Simulation summary

| Formula | Space group | Case | Method | Remark | Substitution energy [eV] |
|---|---|---|---|---|---|
| Fe4IrCoGe2 | P-4m2 | As substituting for Ge, 1 in 8 | r2SCAN+rVV10 | doubtful: it includes the strain energy of another functional's geometry | 0.5 |